HfZrNb2Se6Te2 (space group Pm) / r2SCAN+rVV10 / average distance between Hf and its 6 nearest neighbours: 2.748 Å / average distance between Zr and its 6 nearest neighbours: 2.684 Å
In2HfSe3 (space group P2_1/m) / rev-vdW-DF2 / average distance between Hf and its 6 nearest neighbours: 2.697 Å
Hf2SnS5Se (space group Cm) / HSE06+D3 / average distance between Hf and its 6 nearest neighbours: 2.553 Å / average distance between Sn and its 6 nearest neighbours: 2.603 Å